Calculated properties

Task: estimate the LDA result for Zr2Pt2SiGe3 (Pmm2).
Answer: density of states N(E) averaged over approximately E<sub>F</sub> ± 0.4 eV 0.500 states/eV per atom